DFT results

r²SCAN gives KH2PO3S (Cm) a specific heat c<sub>v</sub> at 298 K of 0.771 J/g·K. r2SCAN+rVV10 gives Ba2BiInSe5 (Cmc21) a specific heat c<sub>v</sub> at 298 K of 0.220 J/g·K. r²SCAN predicts that Na6MnS4 (P63mc) has a specific heat c<sub>v</sub> at 298 K of 0.801 J/g·K. r2SCAN+rVV10 predicts that VO(AsO<sub>4</sub>) (#14) has a specific heat c<sub>v</sub> at 298 K of 0.588 J/g·K. r²SCAN gives Zn<sub>3</sub>GaB<sub>6</sub>PO<sub>12</sub> (#160) a specific heat c<sub>v</sub> at 298 K of 0.588 J/g·K. r²SCAN predicts that MgInGaS<sub>4</sub> (#82) has a specific heat c<sub>v</sub> at 298 K of 0.462 J/g·K. r2SCAN+rVV10 predicts that tetragonal CsAuCl3 perovskite (I4/mmm) has a specific heat c<sub>v</sub> at 298 K of 0.273 J/g·K. r²SCAN gives RbLa<sub>2</sub>NbO<sub>6</sub> (#12) a specific heat c<sub>v</sub> at 298 K of 0.370 J/g·K. r2SCAN+rVV10 predicts that CuIn<sub>4</sub>AlSe<sub>8</sub> (#111) has a specific heat c<sub>v</sub> at 298 K of 0.280 J/g·K. r2SCAN+rVV10 gives CsCu<sub>3</sub>S<sub>2</sub> (#164) a specific heat c<sub>v</sub> at 298 K of 0.356 J/g·K. r2SCAN+rVV10 gives InGaS<sub>3</sub> (#36) a specific heat c<sub>v</sub> at 298 K of 0.401 J/g·K. r²SCAN predicts that delta-Y<sub>2</sub>Si<sub>2</sub>O<sub>7</sub> (#62) has a specific heat c<sub>v</sub> at 298 K of 0.542 J/g·K. r2SCAN+U predicts that Ba<sub>4</sub>Co<sub>3</sub>NbO<sub>12</sub> (#1) has a specific heat c<sub>v</sub> at 298 K of 0.388 J/g·K. r²SCAN gives Ba<sub>2</sub>InGaO<sub>5</sub> (#74) a specific heat c<sub>v</sub> at 298 K of 0.350 J/g·K. r2SCAN+rVV10 predicts that Bi2O2Se (C2/c) has a specific heat c<sub>v</sub> at 298 K of 0.213 J/g·K. r²SCAN predicts that Ca<sub>3</sub>N<sub>2</sub> (#206) has a specific heat c<sub>v</sub> at 298 K of 0.719 J/g·K. r2SCAN+rVV10 predicts that KPaAs<sub>2</sub> (#166) has a specific heat c<sub>v</sub> at 298 K of 0.229 J/g·K. r2SCAN+U predicts that CrOF3 (P41) has a specific heat c<sub>v</sub> at 298 K of 0.762 J/g·K. r²SCAN gives ZrO<sub>2</sub> (#62) a specific heat c<sub>v</sub> at 298 K of 0.452 J/g·K. r²SCAN gives SrTe3O8 (P42/m) a specific heat c<sub>v</sub> at 298 K of 0.384 J/g·K. r²SCAN predicts that CaGeO<sub>3</sub> (#15) has a specific heat c<sub>v</sub> at 298 K of 0.583 J/g·K. r2SCAN+rVV10 gives SrHI (#129) a specific heat c<sub>v</sub> at 298 K of 0.262 J/g·K. r2SCAN+rVV10 gives TlTbP<sub>2</sub>Se<sub>6</sub> (#4) a specific heat c<sub>v</sub> at 298 K of 0.255 J/g·K. r²SCAN gives ZnSnO2 (C2/m) a specific heat c<sub>v</sub> at 298 K of 0.388 J/g·K. r²SCAN gives CuMg<sub>5</sub>O<sub>6</sub> (#12) a specific heat c<sub>v</sub> at 298 K of 0.804 J/g·K. r2SCAN+rVV10 gives SrCa<sub>3</sub>Se<sub>4</sub> (#65) a specific heat c<sub>v</sub> at 298 K of 0.364 J/g·K. r²SCAN predicts that ZnScGaO<sub>4</sub> (#74) has a specific heat c<sub>v</sub> at 298 K of 0.549 J/g·K. r²SCAN gives AgInF<sub>4</sub> (#14) a specific heat c<sub>v</sub> at 298 K of 0.442 J/g·K. r2SCAN+rVV10 gives BaSr<sub>3</sub>Bi<sub>2</sub>O (#107) a specific heat c<sub>v</sub> at 298 K of 0.202 J/g·K. r²SCAN gives Cu<sub>2</sub>ZnSiTe<sub>2</sub>S<sub>2</sub> (#5) a specific heat c<sub>v</sub> at 298 K of 0.339 J/g·K. r²SCAN gives CaPdF<sub>4</sub> (#140) a specific heat c<sub>v</sub> at 298 K of 0.575 J/g·K. r2SCAN+U predicts that Mg2TaMoO6 (R3) has a specific heat c<sub>v</sub> at 298 K of 0.445 J/g·K.